Calculated properties

AlBN2 in Cm, (100) biaxial strain, ε = -0.8% by DFT (PBEsol) => lattice constant a 5.658 Å, lattice constant b 2.692 Å, lattice constant c 4.791 Å, density 3.067 g/cm³, mean distance to the nearest neighbour 1.582 Å, shortest distance from B to its first shell of neighbours 1.494 Å
MnHfSi2 in Pmn2_1 by PET-OMat-S (machine-learned potential) => lowest optical phonon at the zone centre (negative if imaginary) 115.8 cm⁻¹
Zn2La in Imma, external pressure of 4 GPa by DFT (PBEsol) => density of states within about 0.2 eV of the Fermi level 0.638 states/eV per atom
GaAuMo2 in P4/mmm by vdW-DF-cx => density of states within about 0.2 eV of the Fermi level 0.631 states/eV per atom, mean Fermi velocity 4.072 10⁵ m/s
RbNaBi2F8 in P2/m by DFT (PBEsol) => computed smallest direct gap 4.517 eV
TiCrLiO4 in Imma, (010) biaxial strain, ε = +1.6% by DFT (PBEsol) => lattice constant a 5.874 Å, lattice constant b 5.853 Å, lattice constant c 8.353 Å, density 3.951 g/cm³, mean distance to the nearest neighbour 1.971 Å, shortest distance from Cr to its first shell of neighbours 1.983 Å
Ru3NiSi8 in R-3m by DFT (PBEsol) => density of states within about 0.4 eV of the Fermi level 0.419 states/eV per atom
AlGaNP in P3m1 by DFT (PBEsol) (remark: without LO-TO splitting) => highest zone-center phonon 543 cm⁻¹
ScInGa2O6 in R3 by hybrid DFT (HSE06) => computed smallest direct gap 4.575 eV
Au2WS4 in C2/m by PET-MAD-S 1.6 (machine-learned potential) (remark: doubtful: it includes the strain energy of another functional's geometry) => formation energy -0.15 eV per atom
PdCoMn in I4mm by DFT (r2SCAN) => magnetic moment 0.00 μB per atom
NbMoN2 in P4/mmm by PET-MAD-S 1.6 (machine-learned potential) (remark: without LO-TO splitting) => highest zone-center phonon 367 cm⁻¹